Within r2SCAN+rVV10, amorphous Al50B50 oxynitride with 23% N (remark: a learned potential made the glass) is found to have a mass density ρ$_{m}$ of 2.588 g/cm3, a Young's modulus E of 114.486 GPa, a ⟨CN_cation⟩ of 3.715, an average bond length of 1.652 angstrom and an energy of formation of -2.415 eV per atom.